First-principles data

Crystal, Space group, System, Theory, Remark, Result, lab value
PtNiGeSi (100), "Pmn2_1, No. 31", 5.3 Å thick film, DFT (PBEsol), -, density of states within about 0.2 eV of the Fermi level 0.531 states/eV per atom, -
delta-TiN (001), -, 10.5 Å thick film, DFT (PBE), -, density of states within about 0.2 eV of the Fermi level 0.417 states/eV per atom, -
Ti5CN4 (010), "Immm, No. 71", 4.3 Å thick film, DFT (PBE), -, density of states within about 0.2 eV of the Fermi level 0.473 states/eV per atom, -
FeSi (10-10), "P6_3/mmc, No. 194", 4.8 Å thick film, DFT (PBE), doubtful, density of states within about 0.2 eV of the Fermi level 0.999 states/eV per atom; spin polarisation near the Fermi level -23.72 %; largest spin moment on one atom 0.764 μB, -
ordered In0.5Ga0.5Bi, -, "(001)-oriented slab, thickness ≈ 15 Å, Sb substituted for the outermost Bi", DFT (PBE), doubtful, density of states within about 0.2 eV of the Fermi level 0.378 states/eV per atom, -
FeCoB2 (100), "Pmn2_1, No. 31", 9.0 Å thick film, DFT (PBE), -, density of states within about 0.2 eV of the Fermi level 0.608 states/eV per atom; spin polarisation near the Fermi level -48.02 %; largest spin moment on one atom 2.004 μB, -
TiPt3, -, "(111)-oriented slab, with a thickness of about 9 Å", DFT (PBEsol), -, density of states within about 0.2 eV of the Fermi level 0.495 states/eV per atom, -
In2GaAsSb2 (010), "Imm2, No. 44", 8.6 Å thick film, DFT (PBEsol), doubtful, density of states within about 0.2 eV of the Fermi level 0.457 states/eV per atom, -
Hf2ZrC3, P-3m1, "(10-10) surface, 8.6 Å film", optB88-vdW, -, density of states within about 0.2 eV of the Fermi level 0.653 states/eV per atom, -
VWN2 (100), "Imm2, No. 44", 9.8 Å thick film, BLYP, -, density of states within about 0.2 eV of the Fermi level 0.473 states/eV per atom, -
TiNbN2, I41/amd, "(001) surface, 10.7 Å film", DFT (PBE), -, density of states within about 0.2 eV of the Fermi level 0.488 states/eV per atom, -
Ni2In3, -, "(0001)-oriented slab, thickness ≈ 11 Å, Al substituted for the outermost In", PBEsol+SOC, doubtful, density of states within about 0.2 eV of the Fermi level 0.373 states/eV per atom, -
CoPtNi2Si4 (001), "P2_1/m, No. 11", 7.7 Å thick film, optB86b-vdW, -, density of states within about 0.2 eV of the Fermi level 0.467 states/eV per atom, -
hcp Cu (10-10), -, 13.1 Å thick film, r2SCAN meta-GGA, -, density of states within about 0.2 eV of the Fermi level 0.334 states/eV per atom, -
CoNiAl2 (100), "P2_1, No. 4", 13.7 Å thick film, WC, -, density of states within about 0.2 eV of the Fermi level 0.677 states/eV per atom, -
MnZn, "Pm-3m, No. 221", -, BLYP, -, density of states within about 0.2 eV of the Fermi level 0.559 states/eV per atom; mean Fermi velocity 2.954 10⁵ m/s; spin polarisation near the Fermi level -63.63 %; largest spin moment on one atom 2.745 μB, "Mn0.50Zn0.50 (alloy, β1, CsCl type, Pm-3m): ordered moment = 3.4 μB (for Mn, canted, total Mn moment, neutron diffraction)"
NiCu, -, "(11-20) film, about 7 Å thick ({110} on the underlying cubic axes), with Ru for the outermost Cu", DFT-LDA, -, density of states within about 0.2 eV of the Fermi level 1.446 states/eV per atom; spin polarisation near the Fermi level -34.92 %; largest spin moment on one atom 1.322 μB, -
OsRhAl2 (110), "Fm-3m, No. 225", 8.4 Å thick film, DFT (PBE), -, density of states within about 0.2 eV of the Fermi level 0.574 states/eV per atom, -
ordered W0.6Mo0.4 (010), "Fmmm, No. 69", 4.5 Å thick film, DFT (PBE), -, density of states within about 0.2 eV of the Fermi level 0.998 states/eV per atom, -
B1 ZrN, -, -, WC, -, density of states within about 0.2 eV of the Fermi level 0.334 states/eV per atom; mean Fermi velocity 10.17 10⁵ m/s, -
NiFe, -, "(001) film, about 9 Å thick ({110} on the underlying cubic axes), with Mn for the outermost Fe", r2SCAN meta-GGA, -, density of states within about 0.2 eV of the Fermi level 0.816 states/eV per atom; spin polarisation near the Fermi level -62.10 %; largest spin moment on one atom 3.988 μB, -
WTiO4, "Imm2, No. 44", -, r2SCAN meta-GGA, -, density of states within about 0.2 eV of the Fermi level 0.282 states/eV per atom, -
bcc Nb (111), -, 3.8 Å thick film, DFT (PBEsol), -, density of states within about 0.2 eV of the Fermi level 1.228 states/eV per atom, -
ThCd3, -, "(0001)-oriented slab, with a thickness of about 10 Å", DFT (PBEsol), -, density of states within about 0.2 eV of the Fermi level 0.691 states/eV per atom, -